{"formula": "monoclinic CaLaFeCrO₆", "sg": "Pc", "xc": "r2SCAN+U", "⟨q_Bader⟩(Ca) [e]": 1.61, "⟨q_Bader⟩(La) [e]": 2.16, "⟨q_Bader⟩(Fe) [e]": 1.92, "⟨q_Bader⟩(Cr) [e]": 2.07, "⟨q_Bader⟩(O) [e]": -1.29}